formula; space group; functional; volume [Å³/atom]
cubic KLaSnRuO6; No. 216; MACE-MPA-0 (machine-learned potential); 13.2